Computed values

ordered Ge1.5Si1.5N4 [R3], biaxially strained by +2.4% in the (10-10) plane, cell otherwise fixed / MACE-MPA-0 (machine-learned potential) / strain energy 18.94 meV atom⁻¹ / average in-plane stress (σxx + σyy)/2 (tensile > 0) 11.09 GPa
L21 FeCo2Si, biaxial ε∥ = -0.5%, (001) plane / MACE-MPA-0 (machine-learned potential) / strain energy 0.258 meV atom⁻¹ / average in-plane stress (σxx + σyy)/2 (tensile > 0) -0.724 GPa
Ga4P2AsSb [Amm2], -1.5% uniaxial strain along [100] / SevenNet-0 (machine-learned potential) / strain energy 1.124 meV atom⁻¹ / stress along the uniaxial loading direction (positive for tension) -1.033 GPa
HfZrTi2O8 [Pm], uniaxially strained by +1% along [001] / PBEsol / strain energy 0.223 meV atom⁻¹ / stress along the uniaxial loading direction (positive for tension) 0.415 GPa
Ba2TiVS6 [P-3m1], biaxial ε∥ = -0.75%, (11-20) plane / CHGNet 0.3.0 (machine-learned potential) / strain energy 0.463 meV atom⁻¹ / average in-plane stress (σxx + σyy)/2 (tensile > 0) -0.415 GPa
ordered PbS0.5Se0.5 [P2/m], biaxial ε∥ = +2%, (010) plane / PBEsol / strain energy 6.715 meV atom⁻¹ / average in-plane stress (σxx + σyy)/2 (tensile > 0) 1.937 GPa
In2GaAlP4 [P-4m2], +1% biaxial strain in the (001) plane, other dimensions held / GFN1-xTB (tight binding) / strain energy 2.300 meV atom⁻¹ / average in-plane stress (σxx + σyy)/2 (tensile > 0) 1.508 GPa
Te [Pm-3m], biaxial ε∥ = +2%, (001) plane / LDA (remark: doubtful) / strain energy 8.770 meV atom⁻¹